Within r2SCAN+rVV10, polar orthorhombic (Pca21) ZrO2 with Ti on 6.25% of the cation sites ((111) film at 0% biaxial strain, one quasi-random Zr30Ti2O64 cell) (remark: not checked against measurements) is found to have a lattice constant a of 5.267 Å, a lattice constant b of 5.037 Å and a unit-cell parameter c of 5.064 Å.
Within PBEsol ΔSCF on r2SCAN+rVV10 geometries, an O atom (bonded to 2 Si of the surface; one of 3 alike) of reacted O3 (split into 3 × O (on Si)) on Si0.5Ge0.5(100), with OH on each dimer's Si and H on its Ge, on alternate sides of the row (coverage 0.82 per nm²) (remark: one random arrangement of the alloy; other products may be lower) is found to have an O 1s BE (vs. E<sub>vac</sub> of the adsorbate-free surface, one-point calibration to experiment) of 535.50 eV.
The etch step *NH + HBr(g) → Br (on 1 Zr) + *NH-H (HBr splitting its H-Br bond; once the site has reacted with 1 HBr) on clean ZrN(100) (1.36 nm² supercell) was studied in RPBE//r2SCAN+rVV10 (remark: not checked against measurements; its electronic state is in doubt), where its ΔE<sub>ads</sub> before reaction (negative if bound) equals -0.27 eV.
the initially bare bixbyite Y<sub>2</sub>O<sub>3</sub>(111) surface at an adsorbed HF coverage of 0.5 nm⁻² (1.94 nm² supercell) was studied in r2SCAN+rVV10, where its shift of the vacuum level from the unmodified surface, relative to the potential deep in the slab equals -0.15 eV.
Within r²SCAN, Rh_Cu at the (111) CTB in Cu (Fm-3m) (remark: not checked against measurements) is found to have a ΔE<sub>seg</sub> (site adjacent to the fault plane, nearest position, negative = segregation favored) of 0.012 eV and a segregation energy at the lowest-energy site near the fault (negative = bound) of -0.007 eV.
Within LAK + Landauer transport, Ru at the Σ19 (116)[1-10] symmetric tilt grain boundary in bcc Mo (substituting for Mo, 3.27 solute atoms per nm²) (remark: the same calculation in r2SCAN missed its lab check on pure metals' clean boundaries; may not be converged) is found to have an increase in resistance-area product over the clean boundary of -0.086 fΩ m², an areal resistance of 0.811 fΩ m², a R̄ of 49.2 % and a Landauer conductance per unit cross-sectional area of 0.6072 ×10¹⁵ S/m².
A full inhibitor layer of trimethoxy(propyl)silane (bound by Si(nPr)(OMe)3 + H* → SiC5H13O2* + CH4O) on Cu2O(100) with 5.6 bridging OH per nm² (a model of copper's native oxide) (1.43 nm² cell, 2.1 molecules per nm²) was studied in r2SCAN+rVV10 (remark: this layer may not form), where its average Si-O distance in the surface bonds equals 1.62 Å, its mean charge of a molecule's largest adsorbed fragment from Bader analysis equals 0.80 e and its shift in the slab cell's dipole moment on inhibitor coverage, relative to the uninhibited surface (positive end towards vacuum counted as positive) equals 0.44 e Å.
C on Si's site next to a vacancy of O in α-quartz SiO2 (P3221) (charge -2, C1 symmetry, local vibrational mode: the only one, mostly of atoms other than the defect's C, in a phonon gap) was studied in PBEsol at r2SCAN's lattice (remark: its lab check passed, but had no case like this; the structure may be metastable in r2SCAN), where its harmonic vibrational wavenumber equals 942 1/cm.